Calculated properties

At the r2SCAN level, the (201) surface plane of MgPd6Sn intermetallic (P4/mmm, tetragonal) shows a WF of 4.67 eV.

Measurements on CaB6 (Pm-3m) find a density of 2.43 g/cm³ (D2_1). According to PBEsol, calcium boride (CaB6) (Pm-3m, cubic) has a mass density of 2.48 g/cm³, a formation energy ΔEcp relative to the most competing phases of -105 meV per atom and a density of states at the Fermi level of 0.03 per eV per atom.